Within rev-vdW-DF2//r2SCAN+rVV10, tetrakis(dimethylamido)hafnium adsorbed on a full inhibitor layer of acetylacetone (enol) (bound by Hacac + OH* → C5H7O2* + H2O; 3.1 per nm²), less one molecule per cell, on amorphous Ta2O5 with 4.7 OH per nm² (1.27 nm² cell) (remark: not checked against measurements; one patch of a glass that a learned potential made; the slab has a lower form) is found to have a molecular adsorption energy (negative if bound) of -0.58 eV. Within rev-vdW-DF2, the cyclo[CCHCH(O)CHCHCH] surface species on tungsten (110) (remark: this method missed its lab check) is found to have a formation energy (gas-phase references: H2O, CH4, H2) of 4.01 eV. Within ωB97M-V/SMD//B3LYP-D4 with no outer waters, aqueous [As(H3SiO4)(OH)2] (trigonal pyramidal, singlet, ligand bound by 1 O, protonated at O ×3; ligand, in any protonation state: silicate) is found to have a Wiberg bond order of the As–O bond to the ligand of 0.76, a smallest As–O(hydroxide) Wiberg bond index (WBI) of 0.77 and a highest Wiberg bond index (WBI) between As and a hydroxide ligand of 0.80. Within optB88-vdW//r2SCAN+rVV10, H2 adsorbed on a full inhibitor layer of aniline (bound by aniline → C6H6N* + ½ H2; 2.6 per nm²) on bare Mo(110) (1.54 nm² cell) (remark: r2SCAN+rVV10 missed its lab check on layers' densities and losses) is found to have a molecular adsorption energy (negative if bound) of -0.08 eV. Within rev-vdW-DF2, the band of the Si-Si stretch of SiH2 bonded to two Si (mixed with the Si-Si stretch of SiH3 bonded to Si; motion of the slab's own bonds; one mode per cell) at the reacting site after the step Si2H6(g) → Si2H5* + H* (at the two atoms of one dimer (bare Si and bare Si)) on clean Si0.25Ge0.75(001)-2×1 (2.5 nm² supercell) (remark: not checked against measurements; the product may have lower forms) is found to have an out-of-plane IR intensity per cell of 0.4 km/mol. tetragonal ZrO2:Y,V (P42/nmc, 9.38% Y and 9.38% V relative to all cations) (fully relaxed Zr26Y3V3O64 supercell, one special quasi-random structure) was studied in r²SCAN (remark: the same calculation in r2SCAN+rVV10 missed its lab check), where its one third of the trace of the static dielectric tensor at fixed strain equals 38.7, its lowest principal clamped static permittivity ε^S equals 24.4, its intermediate principal value of the clamped static dielectric tensor equals 40.5 and its largest principal static dielectric constant at fixed strain equals 51.1. Within B2GP-PLYP-D3(BJ)//ωB97X-D3(BJ), gaseous Ir(Me-amd)(C2H4) (name: (N,N'-dimethylacetamidinato)(ethylene)iridium) (remark: not checked against measurements; an electronic state is unsure) is found to have an IP_vert of 6.63 eV. 5L WSe2 (AbA BcB AbA CaC AbA) (stacking listed bottom to top, anions in uppercase) was studied in rev-vdW-DF2 with spin-orbit coupling (remark: not checked against measurements), where its V_2 − V_1 (mean electrostatic potential at each layer's atoms, layers numbered from the bottom) equals -40.2 mV, its V_3 − V_2 (mean electrostatic potential at each layer's atoms, layers numbered from the bottom) equals 50.8 mV, its V_4 − V_3 (mean electrostatic potential at each layer's atoms, layers numbered from the bottom) equals 51.2 mV and its V_5 − V_4 (mean electrostatic potential at each layer's atoms, layers numbered from the bottom) equals -59.7 mV. Within LAK on r2SCAN geometries, an O atom (bonded to 1 Ga and 3 Zn; 3.86 Å from the defect) at an O vacancy holding two H (charge +2; as one H on metal and a hydroxyl; the missing O was bonded to 4 Zn; nearest metals Zn at 2.1 Å, Zn at 2.2 Å, Zn at 2.3 Å, Zn at 2.8 Å and Zn at 3.7 Å) in non-crystalline Ga-Zn oxide of metal composition Ga:Zn = 1:5 (remark: such values missed their lab check; a learned potential made the glass; the sign means little, as η is near 1) is found to have an electric quadrupole coupling constant C_Q of the O-17 nucleus of -2.30 MHz. Within PBE0-D3(BJ)//ωB97X-D3(BJ), the gas-phase dissociative ionization e⁻ + BH(AsH3) → B(AsH3)⁺ + H + 2 e⁻ (remark: not checked against measurements; a ground state's spin is unsure; a species has a lower, rearranged form; the neutral has a lower form) is found to have a 0 K thermochemical limit for the reaction of 10.64 eV. Within PBE0-D3(BJ) on r2SCAN+rVV10 geometries, the reaction Si-Si + H2O → Si-OH + H-Si of one molecule with one Si-Si bond in hydrogenated silicon-rich silicon nitride (SRN, a-SiN:H, H atomic fraction 13%) represented by Si52N56H16 (attack on Si bonded to 3 N and 1 Si at one representative 2.58 Å bond, displacing Si bonded to 3 N and 1 Si at 100°, 117° and 123° to the breaking bond) (remark: barely checked against measurements; the glass is a bond-switching model; other bonds change too; probably about 0.2 eV too low, to judge by coupled cluster on molecules; the highest of 2 saddles) is found to have a transition-state energy relative to the gas-phase molecule and pristine glass of 1.71 eV and a barrier to reaction from the molecule's energetically most favourable state beside the bond of 1.58 eV. gaseous Pt(OAc)2⁻ (doublet, anion of: bis(acetato)platinum) was studied in ωB97X-D3(BJ), where its Hirshfeld charge on Pt equals 0.14 e, its Hirshfeld charge on each acetato ligand equals -0.57 e, its Hirshfeld spin population on the Pt atom equals 0.88 and its Hirshfeld spin population on each acetato ligand equals 0.06. Within rev-vdW-DF2, the dissociation of adsorbed SiClF2 into adsorbed SiClF and adsorbed F on the Ru/Si-terminated (110) surface of CsCl-type RuSi (remark: this method missed its lab check) is found to have a barrier height from the adsorbed reactant to the transition state of 1.18 eV. Within HSE06 + Boltzmann transport with a constant mean free path, AuCa3 in Pnma (after r2SCAN structural relaxation, unit cell with c < a < b) (remark: the same calculation in r2SCAN missed its lab check; a component's sign depends on the scattering that is assumed) is found to have an ordinary low-field Hall coefficient RH for B ∥ a at 295 K (negative for electrons) of 1.14 ×10⁻¹⁰ m³/C, a low-field ordinary Hall constant at 295 K for a field applied along the b direction (positive if hole-like) of 1.71 ×10⁻¹⁰ m³/C, an ordinary Hall coefficient R0 in the low-field limit (T = 295 K, H ∥ c, negative for electrons) of -0.329 ×10⁻¹⁰ m³/C and a 295 K ordinary Hall coeff. (low field, avg. over directions, − for electrons, + for holes) of 0.837 ×10⁻¹⁰ m³/C. S on O's site in monoclinic ZrO2 in P21/c (on the O site with 3 Zr neighbours at a mean 2.09 Å, net spin 0 μB at charge +6 and 1 μB at charge +5, in a metastable form at charge +5) was studied in DD-r2SCAN (remark: it has rearranged away from the named sites; one charge is never the lowest (negative U); an unsure charge correction), where its (+6/+5) thermodynamic transition level above the valence band edge equals 4.45 eV and its (+6/+5) thermodynamic transition level below the conduction band edge equals 1.56 eV. Bi on Pb's site in tetragonal PbTiO3 in P4mm was studied in DD-RSH-CAM (remark: this method missed its lab check on levels), where its ZPL energy for hole capture by the 0 charge state equals 2.81 eV, its Franck-Condon shift dFC for capture of a hole by a center of charge 0 equals 1.06 eV, its average phonon energy for hole capture in charge state 0 equals 79 meV, its S (Huang–Rhys, lower bound) for h⁺ capture at q = 0 equals 13.4, its classical activation energy for non-radiative capture of a hole by the defect with charge 0 equals 0.72 eV and its luminescence band maximum for radiative capture of a hole by the defect with charge 0 equals 1.75 eV. The reaction La* + 3 F* + 2 Si(CH3)3(OCH3)(g) → La vacancy + LaF(OCH3)2(g) + 2 SiF(CH3)3(g) at a top La atom (originally bonded to 9 F) on LaF3(0001) (1.33 nm² cell) was studied in RPBE//r2SCAN+rVV10 (remark: r2SCAN+rVV10 missed its lab check on which materials etch), where its overall reaction energy per removed atom equals 3.15 eV. The reaction [CHO2]* + HfCl4 → Cl* + [CHO2]HfCl3* at a full inhibitor layer of HCOOH (bound by HCOOH → CHO2* + ½ H2; 7.6 per nm²) on bare Ru(0001) (1.57 nm² cell) was studied in optB88-vdW//r2SCAN+rVV10 (remark: not checked against measurements), where its energy change of reaction from isolated reactants to adsorbed products equals -1.17 eV. Within LDA, monoclinic P21/c HfO2 co-doped with Al (3.12%) and Ta (3.12%) on the cation sublattice (fully relaxed Hf30AlTaO64 supercell, one special quasi-random structure) is found to have a one third of the trace of the static dielectric tensor at fixed strain of 17.8, a lowest principal clamped static permittivity ε^S of 14.5, an intermediate principal value of the clamped static dielectric tensor of 18.5 and a largest principal static dielectric constant at fixed strain of 20.3. CHC(O)CHO* → CHC(O)CO* + H* on Cu(111) was studied in harmonic transition-state theory on RPBE//rev-vdW-DF2, where its log10(kf/s⁻¹) at 200 °C equals 3.3, its log10(kf/s⁻¹) at 300 °C equals 5.0, its log10(kf/s⁻¹) at 400 °C equals 6.3 and its log₁₀(k_−1/s⁻¹), reverse step, per site with θ = 1 for each reacting adsorbate, T = 300 °C equals 9.1. Within scalar-relativistic r2SCAN, an isolated pair of neutral As and Rb atoms (lowest electronic state found, classical scattering by the repulsive part of the potential, Rb striking As at rest, by laboratory energy) (remark: not checked against measurements) is found to have a −(1/N)(dE/dx)_n at E = 214 eV of 481 eV Å², a −(1/N)(dE/dx)_n at E = 642 eV of 868 eV Å², a −(1/N)(dE/dx)_n at E = 2141 eV of 1540 eV Å² and a −(1/N)(dE/dx)_n at E = 6422 eV of 2430 eV Å². Within B3LYP-D4/C-PCM, the first intermediate in the aqueous cleavage of the Si-N bond of Si(NH2)3-NHSiH3 (a cluster model of silicon nitride) by HF2⁻ with NH4⁺ (3 further explicit waters, etchant at 1 mol/L, its parts already together, associative path; at this point: adduct) is found to have a r(Si–N_leaving) of 1.740 angstrom, a new Si–F bond length of 1.734 angstrom and an angle subtended at the central atom by the added group and the leaving group of 90 degrees. Within HSE06-D3(BJ)//r2SCAN+rVV10, the reaction SiH3CH3(g) → SiH2CH3* + H* (dissociative adsorption; SiH2CH3 goes to the Sb atom and H to the Si atom) at the two atoms of one dimer (bare Si and bare Sb) on clean Si(001)-2x1 (surface cell area 2.36 nm²) (remark: not checked against measurements; its electronic state is in doubt) is found to have an E_ads of the unreacted molecule (negative = bound) of -0.49 eV and a reaction energy from separated reactants to product of -1.01 eV. Within r2SCAN + a Boltzmann size-effect model, AlB2-type tantalum diboride ((11-20) single crystal, in-plane transport perpendicular to [0001], fully diffuse surface scattering (p = 0)) (remark: not checked against measurements; its bulk resistivity comes from a calculation that missed its lab check) is found to have a 295 K resistivity of a 5 nm-thick film of 18.2 micro-ohm cm, a 295 K resistivity of a 10 nm-thick film of 14.8 micro-ohm cm and a 295 K resistivity of a 20 nm-thick film of 13.2 micro-ohm cm. Within PBEsol + dilute-defect thermodynamics, a tantalum-on-aluminum antisite (Ta_Al) in tantalum trialuminide in I4/mmm (D0_22-ordered, aluminum site at Wyckoff 2b) (remark: not checked against measurements) is found to have a low-T effective defect formation energy, E_f^eff, for the on-stoichiometry crystal of 1.29 eV. An F atom (bonded to Ti of the surface) of reacted octafluorocyclobutane (split into F (on Ti), C4F5 (on Ti) and 2 × F (on Si and Ti)) on clean (001) face of TiSi2 in the C54 structure (areal coverage of 0.64 per square nanometer) was studied in RPBE ΔSCF on r2SCAN+rVV10 geometries (remark: its lab check passed, but had no case like this; the thin slab distorts; the surface is metastable, as it has a lower form; other products may be lower), where its fluorine 1s electron binding energy below the Fermi level after calibration against a single experimental peak equals 683.54 eV. the gas-phase reaction Sc(SH)3 → Sc(SH)2 + SH was studied in a collision-limit estimate on ωB97M(2)//PBE0-D3(BJ) (remark: not checked against measurements), where its log10 of an upper bound on the high-pressure rate constant in s⁻¹ at 200 °C equals -24.4, its log10 of an upper bound on the high-pressure rate constant in s⁻¹ at 300 °C equals -17.0 and its log10 of an upper bound on the high-pressure rate constant in s⁻¹ at 400 °C equals -11.9. Tricarbonyl(trimethylenemethane)ruthenium adsorbed on a full inhibitor layer of 3-hexyne (bound by hexyne + H* → C6H11*; 2.7 per nm²), less one molecule per cell, on amorphous TiO2 with 4.1 OH per nm² (1.46 nm² cell) was studied in transition-state theory on r2SCAN+rVV10 (remark: not checked against measurements; one patch of a glass that a learned potential made; with estimated vibrations), where its molecular desorption activation energy from the local Arrhenius slope at 250 °C equals 0.60 eV, its log10 A (s⁻¹), molecular desorption, 250 °C equals 17.6, its base-10 logarithm of the rate constant for desorption of the intact molecule in s⁻¹ at 150 °C equals 10.3, its base-10 logarithm of the rate constant for desorption of the intact molecule in s⁻¹ at 250 °C equals 11.7 and its base-10 logarithm of the rate constant for desorption of the intact molecule in s⁻¹ at 350 °C equals 12.7. Within r2SCAN on r2SCAN+rVV10 geometries, intact adsorbed AlCl3 on dehydrated amorphous SiO2 with strained, exposed Si sites and 1.4 free OH/nm² (areal coverage of 0.69 per square nanometer) (remark: one small patch, and a learned potential made the glass; the surface is metastable, as it has a lower form; at best metastable, as a reacted form is lower) is found to have a vacuum-level shift upon adsorption (vs. the adsorbate-free surface) of 0.40 eV. An O atom (bonded to 1 Si at 1.67 Å, 1 Al at 1.95 Å and 1 Ga at 2.20 Å; 0.8 Å into the amorphous SiO2 from the interface at the metal face (0001) of Al0.25Ga0.75N) in a stack of Al0.25Ga0.75N/SiO2 heterostructure formed on the polar surfaces of Al0.25Ga0.75N was studied in r2SCAN ΔSCF on HSE06 geometries (remark: atoms' shifts narrowly missed their lab check; one small model of the interface), where its O 1s core-level shift with respect to the mean binding energy in the a-SiO2 interior equals -0.26 eV. Within harmonic transition-state theory on RPBE//rev-vdW-DF2, the reaction AlH(acac)* → Al(acac)* + H* on Al/Ni-terminated NiAl(110) (acac: acetylacetonate) is found to have a log10(kf/s⁻¹) at 200 °C of 12.0, a log10(kf/s⁻¹) at 300 °C of 12.2, a log10(kf/s⁻¹) at 400 °C of 12.4 and a log₁₀(k_−1/s⁻¹), reverse step, per site with θ = 1 for each reacting adsorbate, T = 300 °C of 11.2. Al(CH2CHCH2)I on Al/Co-terminated CoAl(110) was studied in r2SCAN+rVV10//rev-vdW-DF2 (remark: the same calculation in rev-vdW-DF2 missed its lab check; the slab's lower magnetic state isn't used), where its formation energy (reference phases: Al(s), CH4(g), HI(g), H2(g)) equals -0.48 eV.